Calculated properties

## Cs2Ba(O2)2 (I-42d)
r²SCAN results
volume: 23.7 Å³ per atom

## La2MnN4Si (P222_1)
r²SCAN results
calculated band gap: 1.19 eV

## perovskite F3KV (Pm-3m), transition: Néel
r2SCAN linear response results
mean-field Néel temperature by linear response: 189 K
magnon bandwidth by linear response: 33 meV
magnon speed by linear response: 12.0 km/s

## H2O2Pd (P-3m1)
r2SCAN+rVV10 results
density: 5.31 g/cm³
energy above competing phases: 212 meV/atom
cohesive energy: 3.64 eV/atom

## Zr2Ir2Sn (P4/mbm)
GGA-PBE results
volume: 19.3 Å³ per atom

## Ge6Rh7Th4 (Im-3m)
r²SCAN results
energy of formation: -0.94 eV per atom

## Ti4CrGa3 (I4/mcm)
r²SCAN results
density: 5.94 g/cm³
cohesive energy: 4.28 eV/atom

## Bi2FeNaS5 (P2/m)
r²SCAN results
energy of formation: -0.58 eV per atom

## HgO2Rb2 (I4/mmm), start: r²SCAN
G0W0@r2SCAN results
least direct gap by G0W0 from r2SCAN: 4.52 eV
excess of the least direct gap over the band gap by G0W0 from r2SCAN: 0.13 eV

## LiCu2O2 (C2/m)
r²SCAN results
density: 5.54 g/cm³
energy above competing phases: -19 meV/atom
cohesive energy: 4.11 eV/atom

## CLi6Nd3 (I4/mmm)
r2SCAN+rVV10 results
density: 3.37 g/cm³
states at Fermi level: 0.646 per eV per atom

## Br3FeTl (Pnma)
r2SCAN+U results
calculated band gap: 2.95 eV

## AuCdNb4 (Cmmm), (110)-oriented surface
r²SCAN results
surface energy: 1.95 J/m²

## beta-CuI (P-3m1)
vdW-DF-cx results
density: 6.13 g/cm³
energy above competing phases: 12 meV/atom
measured: CuI (F-43m): density 5.63 g/cm³ (298 K)

## Cs2F6IrNa (Fm-3m)
HSE results
calculated least direct gap: 4.51 eV

## CaP2Sr2 (P-3m1)
LAK results
energy of formation: -1.25 eV per atom